Computed values

formula, symmetry, method, volume [Å³ per atom]
Zr5HgBi3, No. 193, r2SCAN, 23.0
ordered RuGa0.5Al1.5, No. 99, r2SCAN+rVV10, 13.7
K2TiOF4, No. 123, r2SCAN, 16.6
Ti3N2H, No. 160, r2SCAN, 9.6